Li2AgAsS4 in I-42m by PBEsol => calculated E_gap 1.31 eV
NaAu3HfTe4 in P-43m, neutral Te vacancy, 36-atom cell, from the pure elements by r2SCAN (remark: doubtful: two programs disagree under PBEsol) => defect formation enthalpy ΔHf 2.26 eV
GaIrZr4 in P4/mcc, No. 124, neutral Zr(Ga), periodic cell with 24 atoms by OFR2 => DOS within ~0.4 eV of EF 1.157 states/eV per atom
Ga8NP7 in R3, No. 146, neutral Va(Ga) (site 4 of 4), periodic cell with 32 atoms by r2SCAN (remark: doubtful: the result may have an error that comes from the set-up or the analysis) => avg. 1NN radial relaxation around the defect (+ outward, − inward) 0.358 Å
MnSeTe in P3m1, No. 156, 2D sheet, 3L by rVV10 (remark: doubtful) => magneto-crystalline anisotropy energy per atom (positive values indicate an easy axis) 0.353 meV per atom
Al3Ga4N7 in R3m, No. 160, O(N) (site 1 of 7), 14.3% O doping by r2SCAN => a 3.150 Å, c 54.88 Å, average bond length at the dopant site (4 nearest neighbors) 2.031 Å, per-atom volume change ΔV/V0 2.136 %
Fe4Ni5Pt4 in P-1, No. 2 by HSE06 => DOS within ~0.4 eV of EF 0.285 states/eV per atom, spin polarization near the Fermi level -27.74 %, largest single-site spin moment (m_max) 3.523 μB
Ag4Au7Pd in P-1, No. 2 by SOGGA => DOS within ~0.4 eV of EF 0.287 states/eV per atom
TaNi5 in C2/m, (100) surface, 3.8 Å film by HSE12s => calculated E_gap 0.00 eV
MoTa3W(010) surface in C2/m, No. 12, 6.8 Å thick by vdW-DF2 (remark: doubtful: it includes the strain energy of another functional's geometry) => surface energy per unit area 2.27 J/m2
HfNTi4 in P-1, No. 2 by PBEsol => a 5.172 Å, b-axis length 5.633 Å, c 7.055 Å
AgInSe2 (silver indium selenide) in R3m, No. 160, (11-20) facet, 8.6 Å thick by HSE03 => calculated minimum direct band gap 1.355 eV [measured: bulk AgInSe2 (chalcopyrite, I-42d): band gap = 1.24 eV (direct)]
CsSbF4 (cesium tetrafluoroantimonate(III)) in C2, No. 5, (100) facet, 3.8 Å thick by PBEsol => electron affinity χ 2.48 eV
Cd3ZnTe4 in Pm, neutral Cd-on-Zn antisite, 32-atom cell, from the pure elements by N12 (remark: doubtful: it includes the strain energy of another functional's geometry) => defect formation enthalpy ΔHf -0.07 eV
PbCuF4 in C2/m, (100) surface, 11.7 Å film by PBEsol => ionization energy 6.47 eV
Co3Ga4Mn(110) surface in P4/mmm, No. 123, 5.9 Å thick by PBEsol (remark: doubtful: the cells may be in different spin or electronic states, so their differences needn't come from the stated change) => spin polarization near the Fermi level -2.87 %
Ba2LaO6Ta in R-3, No. 148, Y(Ba), on 1 of 8 sublattice sites by r2SCAN => substitution energy E_sub 1.34 eV
AlClS, 2D sheet by LDA (remark: doubtful) => ionization energy 7.67 eV
SSeSn, Bi(S) in a sheet, on 1 of 12 sublattice sites by r2SCAN (remark: doubtful) => ionization energy 6.09 eV
BiCs4Cu2Sb in Amm2, No. 38, neutral Sb(Bi), periodic cell with 32 atoms by PBEsol => calculated largest eigenvalue gap in the neighborhood of the Fermi level 1.088 eV, calculated electronic gap between occupied and empty levels 1.088 eV
RhV in P2/m, No. 10 by PET-OMat-S (machine-learned potential) => lowest optical-branch frequency at the BZ center (negative for an imaginary mode) 112.0 cm^-1
Ti5B6 in Cmmm, Mo substituting for Ti (site 3 of 3), 1 in 20 by r2SCAN => a 3.037 Å, b-axis length 22.19 Å, c 3.255 Å, average bond length at the dopant site (7 nearest neighbors) 2.368 Å, per-atom volume change ΔV/V0 -0.395 %
C2Mn3(0001) surface in R-3c, No. 167, 6.6 Å thick by r2SCAN => mean nearest-neighbour (NN) spacing 1.906 Å, slab thickness between the outermost nuclei 6.047 Å, shortest interatomic distance 1.849 Å
As2S5 (arsenic pentasulfide) in C2/c, No. 15 by r²SCAN+D3(BJ) => a 14.23 Å, b-axis length 8.629 Å, c 6.197 Å